formula  space group  functional  result
Pt2IrTeSe5  Pm  DFT (r2SCAN)  bulk modulus B 55 GPa
Ag1 Mg1 P1  F-43m  DFT (r2SCAN)  modulus of elasticity in shear 35 GPa; Young's modulus of elasticity 90 GPa